Relaxed structures from a DFT study of N on C's site next to S on C's site in SiC (P63mc)

They can include metastable forms and reference structures, such as a clean host or a free molecule. Learned potentials proposed many of the starting structures, and made any amorphous part.

A periodic cell (C198NSSi200, net moment 1 μB), relaxed in HSE06:
400
Lattice="15.3642 0 0 -7.6821 13.3058 0 0 0 20.1129" pbc="T T T"
Si -0.001 0.001 0.001
Si 3.073 0 -0.001
Si 12.29 0.001 -0.001
Si 1.535 2.662 0
Si 13.826 2.662 -0.001
Si -0.002 5.324 0.001
Si -4.609 7.984 -0.001
Si -1.537 7.984 0
Si 1.535 7.985 0.001
Si 4.608 7.984 0
Si 7.682 7.984 -0.001
Si -6.146 10.645 0.001
Si -3.073 10.645 -0.001
Si 3.071 10.646 -0.001
Si 6.145 10.645 0.001
C 0 0 1.885
C 3.073 -0.001 1.882
C 9.218 -0.001 1.88
C 12.29 0.001 1.884
C -1.538 2.662 1.885
C 1.535 2.663 1.883
C 4.608 2.662 1.881
C 7.683 2.661 1.879
C 10.756 2.662 1.88
C -3.073 5.322 1.884
C -0.001 5.323 1.886
C 3.069 5.325 1.878
C 6.145 5.323 1.881
C 9.221 5.324 1.876
C -4.609 7.984 1.884
C -1.537 7.984 1.885
C 1.535 7.984 1.886
C 4.607 7.985 1.883
C 7.683 7.984 1.882
C -6.146 10.645 1.886
C -3.073 10.644 1.884
C 0 10.645 1.884
C 3.072 10.646 1.885
C 6.145 10.645 1.885
C -1.536 13.303 1.876
Si -0.001 1.775 2.513
Si 3.07 1.773 2.511
Si 6.146 1.769 2.505
Si 9.221 1.773 2.511
Si 12.29 1.775 2.514
Si -1.538 4.436 2.514
Si 1.536 4.436 2.513
Si 4.604 4.439 2.506
Si 7.687 4.438 2.505
Si 10.754 4.435 2.513
Si -3.073 7.096 2.514
Si -0.001 7.097 2.515
Si 3.072 7.097 2.513
Si 6.145 7.099 2.511
Si 9.219 7.096 2.511
Si -4.609 9.758 2.514
Si -1.536 9.758 2.514
Si 1.536 9.759 2.514
Si 4.608 9.758 2.513
Si 7.682 9.758 2.514
Si -6.146 12.419 2.514
Si -3.072 12.419 2.511
Si 0 12.42 2.513
Si 3.071 12.42 2.514
Si 6.145 12.42 2.514
C -0.001 1.774 4.404
C 3.071 1.774 4.396
C 6.146 1.759 4.389
C 9.222 1.772 4.396
C 12.291 1.775 4.405
C -1.537 4.436 4.406
C 1.534 4.436 4.406
C 4.595 4.444 4.39
C 7.695 4.442 4.389
C 10.756 4.435 4.406
C -3.073 7.096 4.406
C -0.001 7.097 4.407
C 3.071 7.098 4.406
C 6.145 7.099 4.396
C 9.219 7.099 4.404
C -4.609 9.758 4.406
C -1.536 9.758 4.406
C 1.536 9.758 4.406
C 4.609 9.759 4.404
C 7.682 9.759 4.404
C -6.147 12.419 4.404
C -3.074 12.418 4.404
C 0.001 12.419 4.406
C 3.072 12.419 4.405
C 6.145 12.419 4.404
Si 0 0 5.025
Si 3.072 0.002 5.021
Si 6.145 -0.001 5.022
Si 9.219 0.003 5.028
Si 12.29 0.001 5.025
Si -1.537 2.661 5.026
Si 1.537 2.659 5.021
Si 4.624 2.67 5.007
Si 7.672 2.667 5.008
Si 10.752 2.659 5.028
Si -0.001 5.322 5.027
Si 3.071 5.324 5.022
Si 6.146 5.306 5.007
Si 9.219 5.324 5.022
Si 12.29 5.321 5.028
Si -4.61 7.984 5.026
Si -1.537 7.984 5.027
Si 1.536 7.985 5.027
Si 4.611 7.984 5.021
Si 7.68 7.983 5.021
Si -6.146 10.645 5.024
Si -3.073 10.646 5.026
Si 0.001 10.647 5.028
Si 3.073 10.646 5.026
Si 6.145 10.645 5.025
C 0 0 6.913
C 6.143 0.004 6.914
C 12.293 -0.001 6.911
C 4.564 2.636 6.898
C 7.729 2.634 6.894
C -1.536 2.66 6.911
C 1.53 2.661 6.911
C 10.76 2.661 6.917
C -3.074 5.322 6.915
C -0.001 5.324 6.914
C 3.074 5.322 6.919
C 9.214 5.323 6.915
C 6.145 5.374 6.898
C -4.609 7.983 6.915
C -1.537 7.984 6.914
C 1.535 7.984 6.914
C 4.606 7.99 6.911
C 7.684 7.991 6.911
C -6.146 10.645 6.912
C -3.072 10.645 6.915
C 0 10.646 6.915
C 3.074 10.645 6.911
C 6.146 10.645 6.913
C -4.614 13.301 6.911
C 1.539 13.302 6.917
Si 6.149 3.546 7.12
Si 1.536 0.887 7.537
Si 4.597 0.88 7.535
Si 7.689 0.882 7.549
Si 10.757 0.886 7.547
Si 13.827 0.886 7.541
Si -0.005 3.548 7.536
Si 3.061 3.542 7.535
Si 9.226 3.545 7.549
Si 12.295 3.546 7.545
Si -1.538 6.21 7.542
Si 1.533 6.212 7.54
Si 4.608 6.223 7.535
Si 7.683 6.224 7.535
Si 10.754 6.208 7.542
Si -3.073 8.871 7.542
Si -0.001 8.872 7.542
Si 3.07 8.875 7.536
Si 6.145 8.872 7.538
Si 9.221 8.874 7.536
Si -4.611 11.528 7.536
Si -1.536 11.534 7.542
Si 1.54 11.53 7.545
Si 4.61 11.533 7.541
Si 7.682 11.532 7.54
C 7.68 0.83 9.436
C 1.534 0.885 9.435
C 4.593 0.862 9.44
C 10.772 0.877 9.437
C 13.833 0.886 9.435
S 6.229 3.5 9.439
C 12.311 3.546 9.434
C -0.006 3.551 9.431
C 3.04 3.554 9.437
C 9.267 3.578 9.436
C -1.537 6.212 9.434
C 1.533 6.212 9.435
C 4.589 6.235 9.437
C 7.696 6.236 9.44
C 10.756 6.212 9.439
C -3.073 8.871 9.436
C -0.002 8.871 9.434
C 3.068 8.874 9.431
C 6.146 8.874 9.435
C 9.225 8.877 9.433
C -4.611 11.523 9.433
C -1.538 11.53 9.439
C 1.549 11.517 9.434
C 4.613 11.529 9.435
C 7.684 11.531 9.435
Si 4.425 2.561 10.127
Si 10.78 2.649 10.085
Si -1.533 2.66 10.056
Si 1.503 2.657 10.059
Si -3.07 5.316 10.054
Si -0.006 5.324 10.055
Si 3.058 5.331 10.065
Si 9.229 5.323 10.063
Si 6.141 5.533 10.127
Si -4.605 7.983 10.056
Si -1.537 7.984 10.055
Si 1.532 7.988 10.055
Si 4.597 8.014 10.059
Si 7.694 8.013 10.059
Si -6.145 10.645 10.055
Si -3.07 10.642 10.056
Si 0.007 10.645 10.054
Si 3.076 10.643 10.056
Si 6.147 10.649 10.057
Si -4.629 13.281 10.059
Si -1.532 13.297 10.063
Si 1.56 13.29 10.085
Si 4.617 13.302 10.059
Si 7.679 13.303 10.057
Si 8.21 2.357 10.344
C 6.165 0.03 11.95
C -1.516 2.658 11.943
C 1.533 2.661 11.946
C -3.07 5.329 11.941
C -0.003 5.324 11.942
C 3.063 5.328 11.946
C 9.202 5.291 11.95
C -1.538 7.985 11.942
C 1.534 7.986 11.942
C 4.608 7.987 11.946
C 7.684 7.986 11.947
C 10.751 7.977 11.943
C -6.143 10.643 11.943
C -0.004 10.639 11.941
C 3.087 10.629 11.943
C 6.152 10.642 11.945
C -3.069 10.651 11.943
C -7.677 13.302 11.945
C -4.61 13.303 11.947
C 4.618 13.301 11.948
C 4.58 2.661 11.968
N 7.543 2.742 12.046
C 10.841 2.686 11.966
C 6.131 5.348 11.968
C 1.558 13.219 11.966
Si 9.288 1.734 12.4
Si 0.003 1.77 12.576
Si 3.043 1.762 12.597
Si 6.107 1.789 12.602
Si 12.324 1.771 12.588
Si -1.538 4.431 12.571
Si 1.526 4.436 12.576
Si 4.587 4.449 12.583
Si 10.775 4.432 12.583
Si 7.65 4.462 12.602
Si -3.07 7.097 12.57
Si -0.003 7.098 12.571
Si 3.067 7.105 12.576
Si 6.142 7.129 12.597
Si 9.215 7.089 12.577
Si -4.608 9.757 12.573
Si -1.535 9.756 12.57
Si 1.539 9.761 12.571
Si 4.614 9.758 12.576
Si 7.687 9.761 12.577
Si -6.147 12.413 12.577
Si -3.068 12.426 12.577
Si 0.013 12.403 12.583
Si 3.092 12.392 12.588
Si 6.151 12.416 12.575
C 9.21 1.779 14.379
C 0 1.772 14.467
C 3.066 1.773 14.477
C 6.139 1.779 14.466
C 12.299 1.768 14.472
C -1.538 4.434 14.463
C 1.534 4.435 14.466
C 4.605 4.438 14.466
C 7.675 4.439 14.466
C 10.754 4.44 14.467
C -3.073 7.097 14.463
C -0.001 7.097 14.463
C 3.072 7.099 14.466
C 6.144 7.103 14.477
C 9.217 7.096 14.465
C -4.609 9.758 14.463
C -1.536 9.758 14.463
C 1.537 9.76 14.463
C 4.611 9.758 14.467
C 7.684 9.758 14.467
C -6.145 12.417 14.467
C -3.074 12.421 14.465
C -0.004 12.417 14.467
C 3.082 12.416 14.472
C 6.15 12.416 14.467
Si 0 -0.001 15.089
Si 9.22 0.014 15.056
Si -1.537 2.66 15.089
Si 1.529 2.662 15.094
Si 4.603 2.664 15.094
Si 7.696 2.653 15.067
Si 10.743 2.653 15.056
Si -3.073 5.322 15.086
Si -0.004 5.323 15.086
Si 3.066 5.327 15.089
Si 6.14 5.327 15.094
Si 9.222 5.324 15.088
Si -4.608 7.984 15.085
Si -1.537 7.984 15.085
Si 1.533 7.987 15.086
Si 4.605 7.99 15.094
Si 7.685 7.988 15.093
Si -6.144 10.644 15.089
Si -3.072 10.643 15.085
Si 0 10.645 15.086
Si 3.074 10.646 15.089
Si 6.147 10.645 15.089
Si -4.611 13.302 15.093
Si -1.536 13.303 15.088
Si 4.614 13.303 15.092
C 0 0 16.973
C 3.072 -0.001 16.974
C 6.145 0.002 16.97
C 9.219 0.006 16.953
C 12.294 -0.001 16.975
C -1.536 2.661 16.973
C 1.534 2.663 16.975
C 4.607 2.662 16.972
C 7.684 2.66 16.956
C 10.75 2.658 16.953
C -3.073 5.323 16.97
C -0.002 5.323 16.97
C 3.071 5.324 16.971
C 6.144 5.324 16.972
C 9.217 5.323 16.97
C -4.61 7.984 16.969
C -1.537 7.984 16.97
C 1.535 7.985 16.97
C 4.607 7.985 16.975
C 7.682 7.985 16.974
C -6.145 10.645 16.972
C -3.073 10.645 16.969
C 0 10.645 16.97
C 3.073 10.644 16.973
C 6.146 10.645 16.973
Si 1.535 0.887 17.603
Si 4.609 0.887 17.601
Si 7.685 0.888 17.592
Si 10.754 0.888 17.592
Si 13.828 0.887 17.603
Si 3.07 3.55 17.602
Si 6.148 3.547 17.595
Si 9.22 3.545 17.592
Si 12.287 3.546 17.592
Si -0.003 3.55 17.603
Si -1.538 6.21 17.6
Si 1.533 6.212 17.6
Si 4.607 6.211 17.602
Si 7.682 6.21 17.601
Si 10.755 6.21 17.598
Si -3.073 8.871 17.6
Si -0.001 8.872 17.6
Si 3.07 8.872 17.603
Si 6.145 8.872 17.603
Si 9.22 8.871 17.602
Si -4.609 11.531 17.602
Si -1.536 11.531 17.598
Si 1.536 11.537 17.592
Si 4.609 11.532 17.603
Si 7.682 11.532 17.602
C 1.536 0.888 19.492
C 4.609 0.887 19.489
C 7.682 0.887 19.484
C 10.754 0.888 19.485
C 13.828 0.888 19.492
C -0.002 3.55 19.492
C 3.072 3.549 19.49
C 6.147 3.548 19.485
C 9.219 3.548 19.484
C 12.289 3.548 19.485
C -1.537 6.21 19.491
C 1.534 6.211 19.489
C 4.608 6.21 19.49
C 7.682 6.21 19.489
C 10.756 6.211 19.487
C -3.073 8.871 19.49
C -0.001 8.871 19.491
C 3.071 8.871 19.492
C 6.145 8.871 19.492
C 9.219 8.871 19.491
C -4.609 11.531 19.491
C -1.537 11.531 19.487
C 1.536 11.534 19.485
C 4.609 11.532 19.492
C 7.682 11.532 19.492
Si 6.147 -0.001 20.107
Si 9.218 0.001 20.108
Si 4.609 2.662 20.11
Si 7.683 2.661 20.108
Si 10.754 2.661 20.108
Si -3.074 5.322 20.111
Si 3.07 5.324 20.109
Si 6.145 5.322 20.11
Si 9.22 5.322 20.107
Si 0 10.646 20.111

A periodic cell (C198NSSi200, charge +2, net moment 1 μB), relaxed in DD-r2SCAN (15.1% exact exchange):
400
Lattice="15.3472 0 0 -7.6736 13.2911 0 0 0 20.0951" pbc="T T T"
Si 6.139 0 -0.002
Si 9.207 5.317 -0.002
Si -4.605 7.976 -0.001
Si 4.605 7.975 -0.002
Si 7.673 7.975 -0.002
Si -6.139 10.632 -0.001
Si -3.07 10.633 -0.001
Si -0.001 10.634 -0.002
Si 3.069 10.633 -0.002
Si 6.139 10.632 -0.002
C 6.138 0 1.883
C 9.208 0 1.883
C 1.536 2.658 1.881
C 4.606 2.659 1.88
C 7.673 2.659 1.883
C 10.741 2.659 1.881
C 13.811 2.658 1.88
C -3.072 5.318 1.882
C -0.001 5.319 1.881
C 3.07 5.317 1.882
C 6.139 5.317 1.883
C 9.208 5.317 1.884
C -4.605 7.975 1.885
C -1.537 7.976 1.882
C 1.536 7.976 1.881
C 4.605 7.975 1.883
C 7.674 7.975 1.884
C -6.139 10.633 1.884
C -3.07 10.632 1.885
C -0.001 10.633 1.884
C 3.07 10.633 1.883
C 6.139 10.633 1.884
C -7.674 13.289 1.881
C -4.604 13.289 1.882
C 4.603 13.289 1.88
Si 0 1.769 2.496
Si 3.074 1.769 2.498
Si 6.14 1.772 2.507
Si 9.206 1.772 2.506
Si 12.272 1.769 2.497
Si -1.538 4.432 2.495
Si 1.536 4.433 2.497
Si 4.606 4.431 2.505
Si 7.673 4.431 2.508
Si 10.741 4.431 2.506
Si -3.071 7.09 2.506
Si 0 7.095 2.497
Si 3.071 7.09 2.506
Si 6.139 7.089 2.509
Si 9.207 7.089 2.509
Si -4.605 9.747 2.509
Si -1.535 9.747 2.509
Si 1.535 9.749 2.506
Si 4.604 9.747 2.509
Si 7.673 9.746 2.509
Si -6.139 12.404 2.507
Si -3.068 12.404 2.508
Si 0 12.406 2.507
Si 3.068 12.404 2.507
Si 6.138 12.404 2.506
C 0 1.77 4.392
C 3.078 1.767 4.391
C 6.14 1.771 4.4
C 9.206 1.772 4.4
C 12.267 1.767 4.389
C -1.537 4.432 4.394
C 1.533 4.433 4.397
C 4.605 4.43 4.399
C 7.673 4.43 4.402
C 10.743 4.43 4.403
C -3.069 7.089 4.404
C 0 7.101 4.391
C 3.07 7.089 4.4
C 6.139 7.089 4.402
C 9.209 7.089 4.403
C -4.604 9.747 4.403
C -1.535 9.745 4.406
C 1.535 9.75 4.398
C 4.604 9.747 4.401
C 7.674 9.747 4.402
C -6.139 12.405 4.402
C -3.068 12.403 4.402
C -0.001 12.406 4.399
C 3.068 12.404 4.399
C 6.138 12.405 4.401
Si 6.14 -0.001 5.018
Si 9.207 -0.001 5.017
Si 1.549 2.649 4.975
Si 13.797 2.647 4.972
Si 4.61 2.658 5.013
Si 7.673 2.658 5.017
Si 10.736 2.656 5.012
Si -0.003 5.337 4.975
Si 3.075 5.319 5.011
Si 6.14 5.318 5.018
Si 9.205 5.318 5.017
Si 12.274 5.318 5.008
Si -1.536 7.977 5.014
Si 1.54 7.983 5.011
Si 4.606 7.976 5.019
Si 7.673 7.975 5.02
Si 10.74 7.977 5.019
Si -3.07 10.632 5.02
Si 0.001 10.636 5.015
Si 3.07 10.633 5.017
Si 6.139 10.631 5.019
Si 9.207 10.631 5.019
Si -4.601 13.286 5.015
Si 4.6 13.285 5.013
Si 7.673 13.286 5.013
C 0 0.001 6.91
C 6.14 -0.001 6.905
C 9.207 0 6.905
C 12.275 -0.001 6.903
C 13.795 2.647 6.875
C 1.549 2.65 6.878
C 4.606 2.656 6.903
C 7.673 2.657 6.904
C 10.74 2.656 6.903
C -3.07 5.315 6.918
C -0.008 5.339 6.891
C 3.07 5.315 6.903
C 6.139 5.316 6.906
C 9.208 5.316 6.906
C -4.603 7.975 6.908
C -1.532 7.968 6.922
C 1.536 7.98 6.899
C 4.604 7.975 6.907
C 7.674 7.975 6.907
C -6.138 10.633 6.907
C -3.067 10.629 6.908
C 0 10.636 6.9
C 3.068 10.634 6.904
C 6.139 10.633 6.907
C -4.601 13.29 6.905
Si -0.002 3.539 7.267
Si 1.54 0.873 7.522
Si 4.609 0.883 7.532
Si 7.673 0.885 7.533
Si 10.738 0.881 7.53
Si 13.806 0.871 7.52
Si 3.084 3.546 7.52
Si 6.143 3.546 7.531
Si 9.202 3.545 7.53
Si 12.263 3.537 7.515
Si -1.552 6.208 7.495
Si 1.551 6.218 7.516
Si 4.609 6.207 7.533
Si 7.672 6.205 7.533
Si 10.731 6.209 7.529
Si -3.073 8.863 7.539
Si 0.008 8.873 7.526
Si 3.074 8.866 7.535
Si 6.14 8.86 7.535
Si 9.206 8.861 7.534
Si -4.602 11.513 7.532
Si -1.533 11.52 7.533
Si 1.535 11.52 7.532
Si 4.603 11.514 7.531
Si 7.674 11.512 7.534
C 1.546 0.865 9.424
C 4.609 0.883 9.426
C 7.674 0.887 9.425
C 10.741 0.886 9.425
C 13.798 0.86 9.423
C 3.099 3.543 9.422
C 6.149 3.548 9.423
C 9.2 3.548 9.422
S -0.016 3.623 9.445
C 12.257 3.551 9.419
N -1.595 6.216 9.391
C 1.568 6.235 9.398
C 4.605 6.204 9.425
C 7.677 6.205 9.424
C 10.753 6.206 9.421
C -3.052 8.841 9.432
C 0.004 8.875 9.409
C 3.076 8.872 9.426
C 6.142 8.86 9.425
C 9.213 8.858 9.426
C -4.598 11.503 9.424
C -1.535 11.519 9.425
C 1.536 11.521 9.425
C 4.603 11.51 9.423
C 7.675 11.518 9.426
Si 7.672 2.656 10.05
Si 6.143 5.32 10.05
Si 4.605 7.98 10.05
Si 7.675 7.976 10.05
Si 0 10.647 10.048
Si 6.139 10.627 10.05
Si 1.752 2.539 10.141
Si 13.598 2.527 10.143
Si 4.644 2.651 10.053
Si 10.701 2.651 10.053
Si 3.081 5.323 10.054
Si 9.202 5.318 10.05
Si 12.241 5.31 10.053
Si -4.603 7.981 10.055
Si -1.499 8.011 10.083
Si 1.538 8.007 10.06
Si -3.06 10.626 10.052
Si 3.069 10.633 10.05
Si 9.21 10.627 10.051
Si -4.577 13.259 10.053
Si -1.529 13.288 10.051
Si 1.529 13.288 10.051
Si 4.578 13.258 10.054
Si 7.674 13.274 10.06
Si -0.004 5.817 10.229
C 6.14 0 11.933
C 9.207 0 11.933
C 4.609 2.657 11.934
C 7.674 2.659 11.931
C 10.739 2.658 11.933
C -3.057 5.326 11.913
C 3.066 5.318 11.93
C 6.139 5.317 11.93
C 9.209 5.318 11.929
C -1.554 7.98 11.945
C 1.543 7.985 11.941
C 4.605 7.975 11.931
C 7.673 7.975 11.931
C 10.738 7.975 11.933
C -6.139 10.632 11.932
C -3.071 10.634 11.932
C -0.002 10.632 11.931
C 3.069 10.635 11.932
C 6.138 10.632 11.931
C -4.601 13.287 11.934
C 4.599 13.287 11.935
C 7.673 13.287 11.933
C 1.549 2.647 11.958
C 13.795 2.645 11.96
C -0.013 5.314 11.985
Si 0 1.753 12.576
Si 3.097 1.755 12.593
Si 6.145 1.77 12.568
Si 9.2 1.769 12.568
Si 12.249 1.753 12.594
Si -1.547 4.43 12.582
Si 1.545 4.433 12.575
Si 4.609 4.432 12.566
Si 7.672 4.43 12.564
Si 10.736 4.431 12.561
Si -3.08 7.102 12.574
Si -0.002 7.119 12.573
Si 3.073 7.098 12.569
Si 6.139 7.09 12.563
Si 9.203 7.091 12.564
Si -4.605 9.748 12.566
Si 4.603 9.746 12.564
Si 7.672 9.745 12.564
Si -1.541 9.759 12.571
Si 1.538 9.754 12.57
Si -6.136 12.398 12.568
Si -3.064 12.402 12.567
Si 0 12.405 12.566
Si 3.063 12.4 12.568
Si 6.134 12.397 12.568
C 7.674 4.431 14.45
C 10.746 4.432 14.445
C 9.208 7.089 14.45
C -0.001 1.773 14.452
C 3.073 1.77 14.464
C 6.14 1.772 14.453
C 9.207 1.773 14.452
C 12.272 1.769 14.464
C -1.539 4.43 14.455
C 1.535 4.431 14.452
C 4.604 4.43 14.451
C -3.07 7.087 14.453
C 0 7.099 14.459
C 3.069 7.089 14.453
C 6.138 7.089 14.45
C -4.604 9.747 14.451
C -1.535 9.749 14.454
C 4.603 9.747 14.451
C 7.673 9.747 14.451
C 1.534 9.75 14.455
C -6.139 12.405 14.452
C -3.069 12.405 14.453
C 0 12.406 14.452
C 3.068 12.405 14.453
C 6.138 12.405 14.452
Si 6.14 0 15.077
Si 9.207 0 15.077
Si 1.536 2.659 15.08
Si 4.609 2.66 15.081
Si 7.673 2.66 15.076
Si 10.737 2.66 15.079
Si 13.81 2.657 15.081
Si 0 5.324 15.076
Si 3.072 5.319 15.078
Si 6.14 5.318 15.074
Si 9.207 5.319 15.073
Si 12.274 5.319 15.081
Si -1.535 7.979 15.08
Si 1.536 7.979 15.08
Si 4.605 7.976 15.075
Si 7.672 7.975 15.074
Si 10.74 7.976 15.076
Si -3.07 10.633 15.077
Si 0.001 10.635 15.078
Si 3.07 10.633 15.077
Si 6.138 10.631 15.075
Si 9.207 10.631 15.076
Si -4.603 13.286 15.081
Si 4.601 13.285 15.082
Si 7.673 13.287 15.078
C 0 0 16.956
C 3.069 -0.001 16.959
C 6.139 0 16.957
C 9.208 0.001 16.957
C 12.277 -0.001 16.959
C -1.535 2.658 16.958
C 1.534 2.659 16.957
C 4.605 2.659 16.958
C 7.673 2.659 16.956
C 10.741 2.66 16.957
C -3.071 5.317 16.958
C -0.001 5.317 16.955
C 3.069 5.317 16.957
C 6.139 5.317 16.955
C 9.209 5.317 16.954
C -4.605 7.975 16.956
C -1.537 7.976 16.959
C 1.536 7.976 16.959
C 4.604 7.975 16.956
C 7.673 7.975 16.956
C -6.139 10.633 16.956
C -3.07 10.633 16.957
C -0.001 10.634 16.958
C 3.069 10.633 16.957
C 6.139 10.633 16.956
Si 1.535 0.885 17.586
Si 4.605 0.886 17.586
Si 7.673 0.887 17.586
Si 10.741 0.886 17.586
Si 13.812 0.885 17.586
Si 0 3.546 17.585
Si 3.07 3.545 17.585
Si 6.14 3.546 17.586
Si 9.206 3.546 17.586
Si 12.276 3.545 17.586
Si -1.536 6.204 17.585
Si 1.535 6.204 17.585
Si 4.605 6.204 17.585
Si 7.673 6.203 17.584
Si 10.741 6.204 17.586
Si -3.071 8.862 17.587
Si 0 8.862 17.586
Si 3.071 8.862 17.586
Si 6.139 8.861 17.585
Si 9.207 8.861 17.585
Si -4.605 11.518 17.587
Si -1.535 11.519 17.586
Si 1.535 11.519 17.586
Si 4.604 11.517 17.587
Si 7.673 11.518 17.585
C 1.534 0.886 19.474
C 4.604 0.886 19.474
C 7.673 0.887 19.474
C 10.742 0.887 19.474
C 13.812 0.886 19.474
C 0 3.545 19.473
C 3.07 3.545 19.473
C 6.139 3.545 19.474
C 9.207 3.546 19.474
C 12.277 3.545 19.474
C -1.536 6.203 19.474
C 1.535 6.203 19.473
C 4.605 6.203 19.474
C 7.674 6.203 19.473
C 10.742 6.203 19.474
C -3.071 8.861 19.475
C -0.001 8.861 19.475
C 3.07 8.861 19.474
C 6.139 8.861 19.474
C 9.208 8.861 19.475
C -4.605 11.518 19.475
C -1.536 11.519 19.475
C 1.534 11.519 19.475
C 4.604 11.518 19.474
C 7.673 11.518 19.474
Si 3.07 -0.001 20.092
Si 9.207 0 20.093
Si -1.536 2.658 20.089
Si 1.535 2.658 20.089
Si 4.605 2.659 20.091
Si 7.673 2.659 20.093
Si 10.741 2.659 20.091
Si -3.071 5.318 20.09
Si 0 5.318 20.089
Si 3.07 5.318 20.091
Si 6.139 5.317 20.093
Si -1.536 7.976 20.091
Si 1.536 7.976 20.091
Si -7.674 13.29 20.091
Si 4.603 13.29 20.091
